HfZr5Cu10 in I4/mmm by SOGGA (remark: doubtful: it includes the strain energy of another functional's geometry) -> Zr3Cu5–Hf3Cu5 mixing energy (P4/mmm endmembers as reference) -1.813 meV per atom